amorphous InZnO_x (In/Zn = 5/1), hydroxyl's O at interstitial H (charge +1) by r²SCAN (remark: such values missed their lab check; a learned potential made the glass; some sites include a lasting rearrangement of the glass) -> average absolute ¹⁷O quadrupole coupling constant C_Q for 28 sites 4.96 MHz, min abs(C_Q) of ¹⁷O over 28 sites 2.82 MHz, maximum magnitude of the ¹⁷O quadrupolar coupling constant C_Q over 28 sites 6.77 MHz, 1σ variation over 28 sites in the unsigned ¹⁷O NMR quadrupolar coupling C_Q 1.01 MHz, average absolute ¹⁷O quadrupole coupling constant C_Q for the 6 sites where O is bonded to 2 In and 1 Zn 5.01 MHz, average absolute quadrupolar coupling constant C_Q of O-17, 17 sites bonded to 3 In 4.86 MHz